Q: What does r²SCAN+rVV10 give for the reaction Mo(cht)(CO)3 → Mo(cht)(CO)2* + CO (Mo(cht)(CO)3 = tricarbonyl(cycloheptatriene)molybdenum) on amorphous Si3N4 surface with 4.3 NH2 nm⁻² and 4.3 NH nm⁻² (1.16 nm² periodic slab model) (remark: one patch of a glass that a learned potential made; the slab has a lower form)?
A: The d_TS(Mo–N) of the bond formed in the reaction is 2.40 Å, the d_TS(Mo–C) of the bond cleaved in the reaction is 2.65 Å, the lower limit on the imaginary-mode wavenumber at the TS is 100 1/cm and the ZPE(TS) − ZPE(separated reactants) is -0.01 eV.

Task: estimate the r²SCAN+rVV10//rev-vdW-DF2 result for the reaction H2* → 2 H* on Ru(0001) precovered with 7.9 O per nm² (1.02 nm² cell) (remark: the same calculation in rev-vdW-DF2 missed its lab check on clean surfaces' barriers).
Answer: activation energy from the adsorbed reactant 0.16 eV, activation energy of the reverse reaction from the separately adsorbed products 0.28 eV, saddle-point energy with respect to the gaseous reactant -0.30 eV and ΔE_TS relative to the clean surface (gas-phase reference for both) 0.37 eV

Q: What does LAK on r²SCAN geometries give for a Ga atom (bonded to 5 O; 3.19 Å from the defect) at interstitial H (charge +1; as a hydroxyl; nearest metals Ga at 2.5 Å, Ga at 2.6 Å, Ga at 2.6 Å, Ga at 3.2 Å and Ga at 3.3 Å) in Ga2O3 (amorphous) (remark: such values missed their lab check; a learned potential made the glass)?
A: The ⁷¹Ga NMR quadrupolar coupling parameter C_Q is -13.2 MHz.

Task: estimate the r²SCAN+rVV10 result for a shorted capacitor of polar (Pca21) Hf0.5Zr0.5O2 (001) between Mo(110) electrodes (8 cation planes thick, ordered alloy, bcc Mo strained to fit the film, abrupt single-domain model, polarization counted from cubic fluorite, with Y in place of all the outermost cations and 1/2 O removed for each outermost cation at its top interface, polarized away from the top interface, planes counted from the interface that the polarization points away from) (remark: not checked against measurements).
Answer: g(E_F) for cation layer 1 0.081 per eV per cation, g(E_F) for cation layer 2 0.0025 per eV per cation, g(E_F) for cation layer 3 0.00017 per eV per cation, g(E_F) for cation layer 4 1.6e-05 per eV per cation, g(E_F) for cation layer 5 4.4e-05 per eV per cation and g(E_F) for cation layer 6 0.00059 per eV per cation